Calculated properties

According to DFT-PBE, orthorhombic Cu2NiCo (space group Pmm2, #25) has a largest Co–ligand distance in the first coordination shell of 2.563 angstrom.

At the DFT-PBE level, monoclinic Al5Co (space group P2/m, #10) (ε_biax = -1% in the (001) plane) shows a largest Co–ligand distance in the first coordination shell of 2.810 angstrom and an εzz (z normal to the (001) plane) of 0.897 %.

At the DFT (LDA) level, CoNi2Si6 (space group Immm) (-0.5% biaxial strain in the (001) plane) shows a largest Co–ligand distance in the first coordination shell of 2.285 angstrom and an εzz (z normal to the (001) plane) of 0.374 %.

According to rev-vdW-DF2, monoclinic AgCoTe4 (space group P2/m, #10) (ε_biax = +1.5% in the (001) plane) has a largest Co–ligand distance in the first coordination shell of 2.605 angstrom and an εzz (z normal to the (001) plane) of -1.005 %.

According to DFT-PBEsol, orthorhombic AlPtCo2 (space group Pmmm, #47) has a largest Co–ligand distance in the first coordination shell of 2.677 angstrom.

According to DFT-PBEsol, orthorhombic WCoP (space group Pnma, #62) ([010] axis strained uniaxially by +2%) has a largest Co–ligand distance in the first coordination shell of 2.336 angstrom and a strain averaged over the two transverse directions of -0.604 %.

According to DFT-PBEsol, monoclinic Al6Co2RhRu3 (space group Cm, #8) (ε_biax = -2.4% in the (001) plane) has a largest Co–ligand distance in the first coordination shell of 2.538 angstrom and an εzz (z normal to the (001) plane) of 1.581 %.

According to DFT-PBEsol, orthorhombic AgCoSi2 (space group Pmc21, #26) (ε_biax = -1% in the (100) plane) has a largest Co–ligand distance in the first coordination shell of 2.395 angstrom and an εzz (z normal to the (100) plane) of 1.471 %.

At the DFT-PBEsol level, orthorhombic Co3Fe (space group Pmm2, #25) (ε_biax = +1% in the (001) plane) shows a largest Co–ligand distance in the first coordination shell of 2.513 angstrom and an εzz (z normal to the (001) plane) of -0.904 %.

At the DFT-PBE level, orthorhombic CoVSi (space group Pnma, #62) (ε_biax = -3% in the (100) plane) shows a largest Co–ligand distance in the first coordination shell of 2.308 angstrom and an εzz (z normal to the (100) plane) of 2.740 %.

At the DFT-PBEsol level, monoclinic CoIrSi2 (space group P21, #4) (ε_biax = +3.6% in the (001) plane) shows a largest Co–ligand distance in the first coordination shell of 2.984 angstrom and an εzz (z normal to the (001) plane) of -3.707 %.

At the DFT-PBE level, orthorhombic Co4RuSi10 (space group Immm, #71) (ε_biax = -0.75% in the (001) plane) shows a largest Co–ligand distance in the first coordination shell of 2.330 angstrom and an εzz (z normal to the (001) plane) of 0.802 %.

According to DFT-PBE, FeCoPtNi (space group Pmmm) (+2% biaxial strain in the (001) plane) has a largest Co–ligand distance in the first coordination shell of 2.635 angstrom and an εzz (z normal to the (001) plane) of -1.937 %.

According to DFT-PBE, Co5Pd3Si2Ge2 (space group Pmm2) (at 1.5 GPa) has a largest Co–ligand distance in the first coordination shell of 2.817 angstrom and a dilatation ΔV/V of -0.814 %.

At the DFT-PBE level, orthorhombic Ni7PtCo2Fe2 (space group Pmm2, #25) shows a largest Co–ligand distance in the first coordination shell of 2.593 angstrom.

According to DFT-PBEsol, CoPd (space group Cmmm) (-2% uniaxial strain along [001]) has a largest Co–ligand distance in the first coordination shell of 2.736 angstrom and a strain averaged over the two transverse directions of 0.829 %.

At the DFT-PBEsol level, monoclinic NiCo2FeB4 (space group Pm, #6) ([010] axis strained uniaxially by -1%) shows a largest Co–ligand distance in the first coordination shell of 2.137 angstrom and a strain averaged over the two transverse directions of 0.355 %.

At the DFT-PBEsol level, monoclinic Co3Rh3ScP4 (space group Pm, #6) ([010] axis strained uniaxially by -2.4%) shows a largest Co–ligand distance in the first coordination shell of 2.799 angstrom and a strain averaged over the two transverse directions of 0.806 %.

At the DFT-PBEsol level, HfWCo (space group Fmmm) (+1.5% biaxial strain in the (100) plane) shows a largest Co–ligand distance in the first coordination shell of 2.625 angstrom and an εzz (z normal to the (100) plane) of -1.307 %.

According to DFT-PBE, orthorhombic Co2Fe3Ti (space group Cmmm, #65) (ε_biax = -1% in the (010) plane) (remark: doubtful) has a largest Co–ligand distance in the first coordination shell of 2.921 angstrom and an εzz (z normal to the (010) plane) of 0.784 %.

At the DFT-PBEsol level, orthorhombic CoMnY (space group Imma, #74) shows a largest Co–ligand distance in the first coordination shell of 2.981 angstrom.

According to DFT-PBEsol, orthorhombic CoRu3 (space group Imm2, #44) has a largest Co–ligand distance in the first coordination shell of 2.664 angstrom.

According to DFT-PBEsol, Ru2RhCo (space group Pmm2) (+3% biaxial strain in the (001) plane) has a largest Co–ligand distance in the first coordination shell of 2.745 angstrom and an εzz (z normal to the (001) plane) of -1.935 %.

According to DFT-PBE, orthorhombic NiCo5Fe6 (space group Pmmm, #47) ([010] axis strained uniaxially by +1.6%) has a largest Co–ligand distance in the first coordination shell of 2.473 angstrom and a strain averaged over the two transverse directions of -0.670 %.

According to DFT (LDA), monoclinic Co3Fe5B4 (space group Cm, #8) (ε_biax = -0.8% in the (010) plane) has a largest Co–ligand distance in the first coordination shell of 2.618 angstrom and an εzz (z normal to the (010) plane) of 0.830 %.

At the DFT-PBEsol level, monoclinic CuRhCo6Ta4 (space group Cm, #8) (ε_biax = -0.8% in the (100) plane) shows a largest Co–ligand distance in the first coordination shell of 2.920 angstrom and an εzz (z normal to the (100) plane) of 0.688 %.

At the DFT-PBE level, orthorhombic Co3Rh (space group Pmm2, #25) ([001] axis strained uniaxially by -1.5%) shows a largest Co–ligand distance in the first coordination shell of 2.613 angstrom and a strain averaged over the two transverse directions of 0.454 %.

According to DFT-PBE, orthorhombic Co3Mo3Ta2 (space group Amm2, #38) has a largest Co–ligand distance in the first coordination shell of 3.152 angstrom.

According to DFT-PBEsol, orthorhombic AlCuCo (space group Imma, #74) (4 GPa) has a largest Co–ligand distance in the first coordination shell of 2.340 angstrom and a dilatation ΔV/V of -2.312 %.

At the DFT-PBEsol level, orthorhombic Al4NiCo2Ir (space group Pmmm, #47) (ε_biax = -1.5% in the (001) plane) shows a largest Co–ligand distance in the first coordination shell of 2.475 angstrom and an εzz (z normal to the (001) plane) of 2.225 %.

At the rVV10 level, CoPbH3 (space group Cmcm) (at 1 GPa) shows a largest Co–ligand distance in the first coordination shell of 1.648 angstrom and a dilatation ΔV/V of -2.738 %.

At the DFT-PBEsol level, triclinic CoPt2CrO4 (space group P-1, #2) shows a largest Co–ligand distance in the first coordination shell of 1.909 angstrom.